Crystal; System; Functional; Remark; Smallest-magnitude principal value of the ²⁷Al hyperfine tensor [MHz]; Intermediate-magnitude principal component of A(²⁷Al) [MHz]; Aluminum-27 A-tensor principal value with the largest magnitude [MHz]
wurtzite aluminum nitride; Tc_Al, charge +1, spin 1/2, about Cs symmetry, nucleus: Al with 4 N at 1.89 to 1.91 Å, 3.22 Å from the atom with the most spin; HSE; the isotropic part lacks core polarization; 8.89; 9.67; 14.4
alpha-alumina; Ca_Al-Ga_Al associate, charge 0, spin 1/2, about C1 symmetry, nucleus: Al with 6 O at 1.81 to 2.03 Å, 2.0 Å from the atom with the most spin; HSE; the isotropic part lacks core polarization; -13.4; -14.4; -15.6
A-lanthanum oxide; Al_La-V_O associate, charge -1, spin 1/2, on the O site with 4 La at a mean 2.39 Å, about Cs symmetry, nucleus: Al with 3 O at 1.84 to 1.86 Å, part of the defect, 3.93 Å from the atom with the most spin; HSE; the isotropic part lacks core polarization; 3.51; 4.27; 6.14